DFT results

Q: What does r2SCAN with HSE06 band edges give for a F-on-S substitution in tetragonal MgBeS<sub>2</sub> [I-42d] (under the most favorable growth conditions for the defect)?
A: The formation energy with the Fermi level at midgap is 0.67 eV.

Q: What does r2SCAN+rVV10 with HSE06 band edges give for a vacancy on the Se sublattice in orthorhombic KCu<sub>2</sub>NbSe<sub>4</sub> [Ama2] (4b site (0.25, 0.29, 0.49)) (remark: further charges may be stable)?
A: The zero-phonon line for electron capture in charge state +1 is 1.31 eV, the lattice reorganization energy λ (e⁻ capture, initial q = +1) is 0.58 eV, the mean phonon energy E<sub>ph</sub> for capture of an electron by the +1 charge state is 9 meV, the Huang–Rhys factor S (lower bound, electron capture, q = +1) is 61.7, the classical activation energy for non-radiative electron capture by a centre of charge +1 is 0.23 eV and the PL peak position for radiative electron capture by the +1 charge state is 0.73 eV.

Task: estimate the r2SCAN with HSE06 band edges result for a Mg-on-Sc substitution in double perovskite Sr<sub>2</sub>ScTaO<sub>6</sub> [P2<sub>1</sub>/c] (remark: further charges may be stable).
Answer: zero-phonon line for electron capture in charge state 0 4.25 eV, lattice reorganization energy λ (e⁻ capture, initial q = 0) 1.27 eV, mean phonon energy E<sub>ph</sub> for capture of an electron by the 0 charge state 53 meV, Huang–Rhys factor S (lower bound, electron capture, q = 0) 24.1, classical activation energy for non-radiative electron capture by a centre of charge 0 1.76 eV and PL peak position for radiative electron capture by the 0 charge state 2.98 eV

Task: estimate the r²SCAN result for a (10-11) slab of hexagonal Mg<sub>3</sub>FeAl<sub>9</sub>Si<sub>5</sub> [P-62m] (top layer Al, then MgSi and, on the other side, top layer Al, then Si).
Answer: surface energy averaged over both terminations 1.11 J m-2 and half the trace of the mean surface stress tensor (tensile positive) 1.4 N/m

Task: estimate the r²SCAN result for a (010) slab of monoclinic CuBeGaSe<sub>3</sub> [Cm] (top layer CuBeGaSe<sub>3</sub>, then CuBeGaSe<sub>3</sub>).
Answer: γ<sub>surf</sub> 0.4 J m-2

Q: What does r2SCAN with HSE06 band edges give for a vacancy on the S sublattice in orthorhombic CuInHfS<sub>4</sub> [Imma] (Wyckoff site 8i, x = 0.25, y = 0.25, z = 0.01) (remark: further charges may be stable)?
A: The E(2+/0) - E<sub>VBM</sub> is 1.10 eV and the E<sub>CBM</sub> - E(2+/0) is 0.20 eV.

Task: estimate the r2SCAN with HSE06 band edges result for a Co-on-Zn substitution in monoclinic Cu<sub>2</sub>ZnSiSe<sub>2</sub>S<sub>2</sub> [C2] (remark: further charges may be stable).
Answer: E<sub>ZPL</sub> (hole capture, initial charge -1) 1.52 eV, Franck–Condon relaxation energy on hole trapping by the -1 charge state 0.18 eV, ⟨ħω⟩ (h⁺ capture, initial q = -1) 33 meV, lower limit on the Huang–Rhys factor for hole capture by a center of charge -1 5.4, classical nonradiative hole-trapping barrier (defect charge -1 before capture) 2.55 eV and E<sub>em</sub> (radiative h⁺ capture, initial charge -1) 1.34 eV

Task: estimate the r2SCAN with HSE06 band edges result for a Ca antisite on the Pd site in orthorhombic Ca<sub>2</sub>PdO<sub>4</sub> [Pbam] (remark: further charges may be stable).
Answer: E(1-/2-) - E<sub>VBM</sub> 0.76 eV and E<sub>CBM</sub> - E(1-/2-) 1.68 eV